Computed values

## HCOO adsorbed on Rh(111)
RPBE//rev-vdW-DF2 results
remark: the same calculation in rev-vdW-DF2 missed its lab check
formation energy (against H2O(g), CH4(g) and H2(g)): 2.00 eV

## F_O in a-InGaZnO4 (cooling rate 3 K/ps), original site bonds O–Ga 1.87 Å, O–Zn 2.06 Å, O–In 2.12 Å, E_F = E_CBM, chemical potentials from ½F2 and ½O2
hybrid DFT (HSE06) results
remark: a learned potential made the glass; not checked against measurements; one site in one model
formation energy (charge -1): 0.43 eV

## SiHSiH adsorbed on Ru(10-15)
optB88-vdW//rev-vdW-DF2 results
remark: the same calculation in rev-vdW-DF2 missed its lab check; an adsorbate has partly split
formation energy (against SiH4(g) and H2(g)): -4.49 eV

## SiH2OH/Mo(111)
RPBE//rev-vdW-DF2 results
remark: the same calculation in rev-vdW-DF2 missed its lab check
formation energy (against H2O(g), SiH4(g) and H2(g)): -2.58 eV